Calculated properties

* rupture of the Si-N bond of Si(NHSiH₃)₂(NH₂)-NHSiH₃ (cluster model of silicon nitride) in aqueous solution by the anion HO₂⁻ with its O-O bond kept, plus 3 explicit H2O, etchant conc. 1 M, proceeding associatively: PBE0-D3(BJ)/SMD//B3LYP-D4 (remark: this method missed its lab check) reactant-complex free energy at 25 °C, referenced to the free reactants 2.1 kJ mol⁻¹, free energy of the Si–O bond-forming transition state TS1 relative to the isolated reactants at 25 °C 41.3 kJ mol⁻¹, Gibbs free energy at 25 °C of adduct intermediate Int1 referenced to the infinitely separated reactants 27.2 kJ mol⁻¹, relative Gibbs energy of TS2 (hydrogen transfer, 25 °C, separated reactants as zero) 47.3 kJ mol⁻¹, ΔG(IM2) relative to isolated reactants (adduct, T = 25 °C) 47.1 kJ mol⁻¹, TS3 free energy vs. free reactants (Si-N bond rupture, 25 °C) 53.1 kJ mol⁻¹
* O dangling bond with one Si backbond close to the interface of SiO₂ on Si(110), 5.7 Å into the amorphous SiO2 from interface 1, total charge 0, reaction: O-H + H′2 → O-H′ + HH′: RPBE + transition-state theory with a kT/h prefactor (remark: one path at one site in one model; the same calculation in HSE06 missed its lab check) log10 of the forward rate constant (s⁻¹) from the ZPE-corrected barrier at 125 °C -20.2, log10 of the forward rate constant (s⁻¹) from the ZPE-corrected barrier at 400 °C -6.4, log10 of the ZPE-corrected reverse rate constant in s⁻¹ at 125 °C -20.2, log10 of the ZPE-corrected reverse rate constant in s⁻¹ at 400 °C -6.4
* the aqueous cleavage of the Si-O bond of Si(OH)3-OSiH3 (a cluster model of SiO2) by H3PO4, 2 further explicit waters, etchant at 1 mol/L, associative path: PBE0-D3(BJ)/SMD//B3LYP-D4 (remark: this method missed its lab check; the change with temperature is unreliable) log₁₀(k_TST/s⁻¹) per bond (80 °C, [etchant] = 1 M) 1.9, log₁₀(k_TST/s⁻¹) per bond (160 °C, [etchant] = 1 M) 2.0
* initially clean InP(110) after adsorption of 16.3 Br atoms per nm², removal of one surface atom as InBr3(g), cell area 1.47 nm²: r2SCAN+rVV10 (remark: not checked against measurements; a lower structure may exist; a rebuilt layer, which a real surface needn't reach; an upper bound) minimum removal energy over the sites sampled, any ligands coming from the surface 1.29 eV
* Nb₄N₃ (I4/mmm), vacancy-mediated tin diffusion, at a Nb lattice site with a paired Nb vacancy, rich limits bounded by the pure elements or by spontaneously forming vacancies, no competing compounds included: PBEsol on r2SCAN geometries (remark: the same calculation in r2SCAN missed its lab check; diffusion in real samples may be far faster) diffusion activation energy at the equilibrium vacancy concentration under Nb-rich conditions 5.16 eV, diffusion activation energy at the equilibrium vacancy concentration under N-rich conditions 3.12 eV
* O vacancy decorated with 2 H atoms near the amorphous Al₂O₃/amorphous SiO₂ interface, 1.7 Å into the a-SiO₂ from interface 1: DFT-HSE06 (remark: one site in one model; the passivant doesn't stay bonded at the defect; includes a wider rearrangement of the stack; an unsure charge correction; this method missed its lab check) trap energy ET − EV for the +4/+2 transition, with respect to the a-Al₂O₃ valence band 1.64 eV
* Si2N2O (Cmc21), interstitial Co, in the lowest form on its migration path: DFT-r2SCAN (remark: a rival form or path lies close; the supercell may bias an open shell's anisotropy; not checked against measurements) minimum principal component of the elastic dipole tensor for q = 0 (positive = expansive) -4.4 eV, intermediate eigenvalue of the elastic dipole tensor in charge state 0 (positive for lattice expansion) -1.8 eV, largest eigenvalue of the defect force-dipole tensor at charge 0 (positive when the defect expands the lattice) -0.8 eV
* a bilayer of H-WSeTe (Te-W-Se from the bottom) on H-WSeTe (Se-W-Te from the bottom) sliding from AbA BcB to AbA CaC stacking, sites lettered from the bottom, anions in capitals: optB86b-vdW (remark: not checked against measurements; sensitive to the choice of valence shells) γDW (shear, Frenkel-Kontorova) 0.911 eV/nm, γDW (tensile, Frenkel-Kontorova) 1.409 eV/nm, tensile domain-wall width w from the Frenkel-Kontorova (FK) model 6.31 nm
* pre-reactive complex for gas-phase ligand exchange between Sc(CH₃)₂Br and Al(CH₃)₃ to form Sc(CH₃)₃ and Al(CH₃)₂Br, multiplicity: singlet: r2SCAN-D4//ωB97X-D3(BJ) (remark: not checked against measurements) ΔH_298 with respect to the isolated reactants -182.6 kJ mol⁻¹
* reaction Co(tmeda)Cl2* → Co(CH3N(CH2)CH2CH2N(CH3)CH3)Cl2* + H* on Si-terminated CoSi2(111) precovered with 5.4 CH3 per nm², 1.49 nm² cell, tmeda: tetramethylethylenediamine: rev-vdW-DF2 (remark: the surface itself rearranges) carbon-hydrogen distance in the activated complex (bond being broken) 2.19 Å, absolute value of the transition-state imaginary frequency, frozen slab 87 cm⁻¹, total net Bader charge of the adsorbed species in the TS geometry -1.08 e, ZPE(TS) − ZPE(reactant state) -0.13 eV
* amorphous Ga-Zn oxide (Ga:Zn = 2:1), Ga atom (bonded to 4 O; 3.62 Å from the defect) at an O vacancy (charge 0; the missing O was bonded to 2 Ga and 1 Zn; nearest metals Ga at 1.4 Å, Ga at 1.7 Å, Zn at 2.3 Å, Ga at 3.1 Å and Ga at 3.1 Å): DFT-r2SCAN (remark: such values missed their lab check; a learned potential made the glass) ⁷¹Ga quadrupole coupling constant (C_Q) -11.2 MHz, EFG tensor asymmetry 0.59
* HfZrO₄ (hafnium zirconate) (Pc), Sc_Hf-Hᵢ associate, net spin moment: 1 μB for charge +1, 0 μB for charge 0, metastable defect configuration for charge +1: DD-r2SCAN (remark: the host also self-traps holes; from an extrapolated curve; such barriers missed their lab check, and real ones can be far lower) ΔEb for hole capture, q = 0 (classical, from potential energy curves along the configuration coordinate) 0.02 eV, hole capture barrier from Marcus theory (initial charge state 0) 0.03 eV
* reaction Mo(C6H6)2* → Mo(cyclo[CCHCHCHCHCH])(C6H6)* + H* on Si-terminated tetragonal MoSi2(112) precovered with 4.8 H per nm², A = 1.65 nm²: harmonic transition-state theory on optB88-vdW//rev-vdW-DF2 (remark: the same calculation in rev-vdW-DF2 missed its lab check on clean surfaces' barriers; the surface itself rearranges; may be too fast, as any rise to the separated fragments isn't counted) decadic logarithm of the forward rate coefficient in s⁻¹ at 200 °C -0.1, decadic logarithm of the forward rate coefficient in s⁻¹ at 300 °C 2.1, decadic logarithm of the forward rate coefficient in s⁻¹ at 400 °C 3.6
* α-cristobalite SiO2(101) with 4.9 single silanols per nm², band of the umbrella of CH3 bonded to Si (3 modes per cell) at the reacting site before the step O-SiMe3* + GaMe3 → O-GaMe2* + SiMe4 (earlier: SiMe3(NMe2) binds at O-H and loses NMe2 as HNMe2), 1.6 nm² cell: DFT-PBEsol (remark: such values missed their lab check in r2SCAN+rVV10) intensity-weighted band centre (harmonic) 1216 cm⁻¹
* near-interface Ga vacancy, Al₂O₃ on (110) In₀.₅Ga₀.₅As, 5.0 Å into the In₀.₅Ga₀.₅As from interface 1, the upper (110) face of In₀.₅Ga₀.₅As against Al₂O₃, site bonded to 4 As: DFT-HSE06 (remark: one site in one model; one charge is only metastable; the defect moves or rebonds away from this site; not converged with the cell's size; this method missed its lab check) trap energy ET − EV for the 0/-1 transition, with respect to the a-Al₂O₃ valence band 4.71 eV, trap depth below the conduction band of amorphous Al₂O₃, 0/-1 transition 0.73 eV
* amorphous multicomponent oxide with In, Ga and Zn cations in a mole ratio of 3:2:1, O atom (bonded to 2 In and 1 Ga; 3.74 Å from the defect) at interstitial H (charge +1; as a hydroxyl; nearest metals Ga at 2.4 Å, In at 2.6 Å, Ga at 2.7 Å, Ga at 2.7 Å and In at 3.2 Å): LAK on r2SCAN geometries (remark: such values missed their lab check; a learned potential made the glass) oxygen-17 quadrupolar coupling C_Q 5.13 MHz
* reaction Ir(EtCp)(cod)* + O* → Ir(cod)* + cyclo[C(CH2CH3)(O)CHCHCHCH]* on Ir(211), cod: 1,5-cyclooctadiene: r2SCAN+rVV10//rev-vdW-DF2 (remark: the same calculation in rev-vdW-DF2 missed its lab check; an adsorbate's ring lies on the surface, and has nearly left its metal; the saddle is only one stage's, and another may be higher; the barrier may be far too high, as the path may not begin at the reactant's lowest pose; DFT didn't follow the whole path) ΔE‡ from the separately adsorbed reactants 2.16 eV
* low-density a-InGaZnO₄ (ρ = 5.24 g/cm³), O atom (neighbours Ga at 1.82 Å (which has 4 O), In at 2.16 Å (5 O), In at 2.19 Å (6 O); 3.47 Å from the defect) at an O vacancy with one H 2.3 Å away (charge +1; as H on metal; the missing O was bonded to 1 In, 1 Ga and 1 Zn; the metals nearest to the vacant site are In at 2.1 Å, Zn at 2.4 Å, Ga at 3.3 Å, In at 3.5 Å and Zn at 3.7 Å): HSE06 ΔSCF on r2SCAN geometries (remark: not checked against measurements; a learned potential made the glass; includes a lasting rearrangement of the glass; without the cell's charged background, about 0.2 eV higher per unit of positive charge) ΔBE(O 1s) relative to the O mean in the defect-free film -0.35 eV
* Ru (ruthenium metal) (P6₃/mmc), pair of substitutional copper (replacing ruthenium) and interstitial boron atoms, 96-site supercell, pair separation 3.31 Å, 3 common host neighbors, B coordinated by 6 Ru: DFT-r2SCAN nearest B–Ru separation 2.01 Å
* amorphous In-Ga-Zn oxide (In:Ga:Zn = 2:3:1), Zn atom (bonded to 5 O at 2.02 to 2.33 Å), defect-free, quenched sample 6: r2SCAN with semicore states (remark: such values missed their lab check; a learned potential made the glass) ⁶⁷Zn NMR quadrupolar coupling parameter C_Q 15.5 MHz
* Ge₄Se₃S (P1̄), point defect Coᵢ, chemically ordered alloy: r2SCAN+rVV10 (remark: a lower state may be missing) number of unpaired electrons per defect of charge +1 2, number of unpaired electrons per defect of charge 0 1, number of unpaired electrons per defect of charge -1 0.0, local magnetic moment on the Co atom in charge state +1, within its PAW sphere 1.58 μB, local magnetic moment on the Co atom in charge state 0, within its PAW sphere 1.12 μB
* Pt (platinum) (Fm3̄m), A-type step on the (111) surface, obtained from the unreconstructed stepped (223) surface with single-layer steps and 11.2 Å terraces: RPBE on rescaled PBEsol geometries (remark: the same calculation in r2SCAN+rVV10 missed its lab check) ledge formation energy per edge repeat unit 262 meV, step formation energy β per unit length 92.7 meV/Å
* hydroxylated m-HfO₂(1̄11) (2.3 terminal OH, 2.3 bridging OH and 2.3 H₂O per nm²), reaction O-H* + ZnEt2 → O-ZnEt* + C2H6 (first ligand exchange), surface supercell of 1.31 nm²: ωB97M-V//r2SCAN+rVV10 (remark: not checked against measurements) E_ads of the unreacted molecule (negative = bound) -1.11 eV, reaction energy at the most stable site found, from separated reactants to separated products -2.00 eV
* non-crystalline In-Zn oxide of metal composition In:Zn = 2:1, O atom (bonded to 4 In; 3.91 Å from the defect) at an O vacancy (charge +2; the missing O was bonded to 3 In; nearest metals In at 2.3 Å, In at 2.3 Å, In at 2.4 Å, Zn at 3.1 Å and In at 3.6 Å): LAK on r2SCAN geometries (remark: such values missed their lab check; a learned potential made the glass) oxygen-17 quadrupolar coupling C_Q -2.06 MHz
* zinc-blende SiGe (F-43m), Mn on Si's site, an ordered alloy, charge -2, spin 5/2, about Td symmetry, nucleus: Mn with 4 Ge at 2.46 Å, part of the defect and with the most spin: DFT-HSE06 (remark: transition-metal guests' couplings missed their lab check; the orbital term is left out, and may be large) ⁵⁵Mn principal hyperfine coupling constant of smallest magnitude -50.2 MHz, manganese-55 hyperfine tensor eigenvalue with the second-largest absolute value -50.2 MHz, largest-magnitude principal value of the ⁵⁵Mn hyperfine tensor -50.2 MHz, core contribution to the isotropic hyperfine coupling A_iso(⁵⁵Mn) -216 MHz
* the reaction TiBr4* + SiH3* → TiBr3* + SiH3Br* on Si/Ti-terminated C54-TiSi2(131) (axes a < b < c): harmonic transition-state theory on r2SCAN+rVV10//rev-vdW-DF2 (remark: the same calculation in rev-vdW-DF2 missed its lab check on barriers; a lower path, on which other bonds change too, may exist) log10 of the forward rate constant in s⁻¹ at 200 °C, per site at unit coverages -0.8, log10 of the forward rate constant in s⁻¹ at 300 °C, per site at unit coverages 1.6, log10 of the forward rate constant in s⁻¹ at 400 °C, per site at unit coverages 3.3, log10 of the reverse rate constant in s⁻¹ at 300 °C, per site at unit coverages 4.2
* bare monoclinic ZrO2(001), etch step *OH + *OH → *O + H2O(g) (H2O forming from OH and a neighbouring OH; once the site has reacted with 2 HCl), 1.07 nm² cell: RPBE//r2SCAN+rVV10 (remark: not checked against measurements; the product is barely a minimum; the surface is metastable, as it has a lower form) desorption energy of the gas-phase product -0.06 eV
* EtOH adsorbed on hydroxylated MgO(111), with 13.1 bridging OH per nm², molecular adsorbate, areal density 1.09 nm⁻²: RPBE-D3//r2SCAN+rVV10 (remark: not checked against measurements) binding energy to the surface (negative if bound) -0.69 eV
* Pt₂Si (diplatinum silicide) (I4/mmm), unsupported Ø 0.77 nm nanowire with [001] axial orientation, made, 18 atoms/cell, cell formula Pt₁₂Si₆, 300 K, I ∥ wire axis: PBEsol + non-self-consistent spin-orbit coupling on rescaled r2SCAN geometries (remark: not checked against measurements; run without spin, though it may be magnetic) Sharvin conductance 1.91 G₀, ballistic conductance per unit area 0.320 ×10¹⁵ S/m², ratio of ballistic conductance per cross-sectional area to that of the bulk 0.344, electrical conductivity normalized to the bulk value for the same constant relaxation time 0.0635
* dissociation of adsorbed CH₃CHCHN(CH₃)CH₃ into adsorbed N(CH₃)₂ and CH₃CHCH on Ni/Si-terminated NiSi(010) (lattice parameters b < a < c): RPBE//rev-vdW-DF2 (remark: not checked against measurements) energy change of the surface reaction, each species adsorbed on its own -0.53 eV
* cubic scandium(III) oxide, Mg_Sc-Hᵢ associate, charge 0, C1 symmetry, local vibrational mode: the highest of 3, mainly a stretch of O-H: RPBE at r2SCAN's lattice (remark: rough, as the stretch pulls hard on its neighbours) harmonic vibrational frequency 2708 cm⁻¹
* Si (elemental silicon), Se_Si-Oᵢ associate, charge +1, spin 1/2, about Cs symmetry, nucleus: O with 2 Si at 1.60 to 1.64 Å, part of the defect, 3.86 Å from the atom with the most spin: DD-PBE0 on HSE06 geometries (remark: probably depends on the cell's size) a_iso(¹⁷O) -0.31 MHz, electron–nuclear dipolar coupling constant T for ¹⁷O (A∥ = A_iso + 2T) -1.02 MHz, eQV_zz/h at the ¹⁷O nucleus -5.08 MHz, Voronoi atomic spin population ρ 0.007 electrons